| crystal | symmetry | system | functional | remark | integrated p spin density inside the atomic PAW sphere [electrons] |
|---|---|---|---|---|---|
| monoclinic ZrO2 | P21/c | Sc on Zr's site, charge 0, spin 1/2, about C1 symmetry, nucleus: O with 2 Zr at 2.02 to 2.05 Å and 1 Sc at 2.15 Å, 2.74 Å from the atom with the most spin | HSE06 hybrid DFT | a lower, rearranged state exists | 0.025 |
| HfZrO4 | Pc | Ga on Hf's site next to interstitial H, polar orthorhombic phase, Hf and Zr in alternate (001) planes, charge -1, spin 1/2, about C1 symmetry, nucleus: O with 1 Hf at 1.98 Å and 1 Zr at 2.04 Å, 2.47 Å from the atom with the most spin | HSE06 hybrid DFT | this charge is never the stable one | 0.025 |
| monoclinic hafnium(IV) oxide | - | Sn_Hf-Cu_i associate, charge 0, spin 1/2, about C1 symmetry, nucleus: O with 3 Hf at 2.12 to 2.26 Å and 1 Sn at 2.21 Å, 2.21 Å from the atom with the most spin | HSE06 hybrid DFT | this charge is never the stable one | 0.033 |
| h-boron nitride | P63/mmc | Be_B-N_B associate, at the measured lattice, charge 0, spin 1/2, about Cs symmetry, nucleus: N with 1 N at 1.34 Å, 1 B at 1.45 Å and 1 Be at 1.59 Å, 1.34 Å from the atom with the most spin | HSE06 hybrid DFT | - | 0.105 |
| corundum (aluminum(III) oxide) | - | Ca_Al-H_i associate, charge +1, spin 1/2, about C1 symmetry, nucleus: O with 4 Al at 1.86 to 1.99 Å, 2.58 Å from the atom with the most spin | HSE06 hybrid DFT | - | 0.024 |
| alpha-quartz silicon(IV) oxide | - | Sn_Si-Cu_i associate, charge +2, spin 1/2, about C1 symmetry, nucleus: O with 1 Si at 1.67 Å, 1 Sn at 1.97 Å and 1 Cu at 2.09 Å, 2.09 Å from the atom with the most spin | HSE06 hybrid DFT | - | 0.038 |
| rutile germanium(IV) oxide | P42/mnm | Ga_Ge-Si_Ge associate, charge +1, spin 1, about Cs symmetry, nucleus: O with 2 Ge at 1.98 to 2.01 Å and 1 Ga at 2.10 Å, with the most spin | HSE06 hybrid DFT | - | 0.688 |
| monoclinic gallium sesquioxide | - | Li_Ga-N_O associate, charge 0, spin 1/2, on the O site with 3 Ga at a mean 1.91 Å and the Ga site with 6 O at a mean 2.00 Å, about C1 symmetry, nucleus: N with 1 O at 1.36 Å and 2 Ga at 1.94 to 2.11 Å, part of the defect and with the most spin | HSE06 hybrid DFT | - | 0.493 |